{"compound": "ordered Ba0.75Sr0.25Br2", "space_group": "I4/mmm, No. 139", "method": "HSE06", "computed least direct gap [eV]": 5.56, "computed band gap with spin-orbit coupling [eV]": 5.55}
{"compound": "CuGdSi", "space_group": "P63/mmc, No. 194", "method": "r²SCAN", "permittivity at 633 nm (ε1)": -4.8, "permittivity at 633 nm (ε2)": 9.6}
{"compound": "CrCaO2Br", "space_group": "C2/m, No. 12", "method": "r2SCAN+U", "net moment [μB per atom]": 0.00}
{"compound": "SrRh2Ga2", "space_group": "P4/nmm", "method": "r²SCAN", "mean Bader charge (Sr) [e]": 1.40, "mean Bader charge (Rh) [e]": -0.95, "mean Bader charge (Ga) [e]": 0.25}
{"compound": "ordered CoGe0.5Si0.5", "space_group": "P21, No. 4", "method": "r²SCAN", "wavelength (dip in reflectance) [nm]": 420, "reflectance (dip in reflectance) [%]": 35}
{"compound": "Ta2Fe3Si", "space_group": "P63/mmc", "method": "r²SCAN", "bulk modulus [GPa]": 200}
{"compound": "Sr4HfN4", "space_group": "P-1", "method": "r²SCAN", "volume [Å³ per atom]": 19.5}
{"compound": "ScPm2Rb3Te6", "space_group": "C2/m, No. 12", "method": "r2SCAN+rVV10", "electron density of states mass [m_e]": 1.5, "effective density of conduction states at 300 K [per cm³]": 4.5e+19, "distance to the next conduction band [eV]": 0.15, "hole mass [m_e]": 0.52, "hole density of states mass [m_e]": 0.95, "effective density of valence states at 300 K [per cm³]": 2.3e+19}
{"compound": "PtCr2MoN", "space_group": "P4/mmm, No. 123", "method": "r²SCAN", "bulk modulus [GPa]": 219}
{"compound": "Ca5Pt2Ge", "space_group": "I4/mcm", "method": "r²SCAN", "shear modulus [GPa]": 21.4, "Young's modulus [GPa]": 55.4, "Poisson ratio": 0.30, "density [g/cm³]": 5.27, "hydrostatic bulk modulus [GPa]": 45.1, "universal anisotropy index": 0.26}
{"compound": "Ni6CoFe3", "space_group": "P21/m, No. 11", "method": "r²SCAN", "field gradient Vzz (Co) [×10²¹ V/m²]": 0.85, "field gradient's asymmetry (Co)": 0.53, "quadrupole coupling size (Co) [MHz]": 8.60, "highest NQR line (Co) [MHz]": 1.79}
{"compound": "PaAc2Cs3Te6", "space_group": "C2/m, No. 12", "method": "r2SCAN+rVV10", "net moment [μB per atom]": 0.00}
{"compound": "AlAu2Hf2", "space_group": "Cmmm, No. 65", "method": "r²SCAN", "mean Bader basin volume (Hf) [Å³]": 16.0, "mean Bader basin volume (Au) [Å³]": 23.0, "mean Bader basin volume (Al) [Å³]": 15.0}
{"compound": "Y4PdS3", "space_group": "Cmmm", "method": "r²SCAN", "reflectance (450 nm) [%]": 35, "reflectance (550 nm) [%]": 37, "reflectance (633 nm) [%]": 41, "reflectance (650 nm) [%]": 40}
{"compound": "InMnSrCl5", "space_group": "C2/c, No. 15", "method": "r2SCAN+U+rVV10", "hole mass (along [101]) [m_e]": 3.9, "hole mass (along b) [m_e]": 5.4, "hole mass (at 4° from [10−1]) [m_e]": 17}
{"compound": "CoPt2Ge4", "space_group": "C2/m", "method": "r²SCAN", "elastic constant (C11) [GPa]": 304, "elastic constant (C12) [GPa]": 78.2, "elastic constant (C13) [GPa]": 88.6, "elastic constant (C22) [GPa]": 159, "elastic constant (C23) [GPa]": 112, "elastic constant (C33) [GPa]": 249}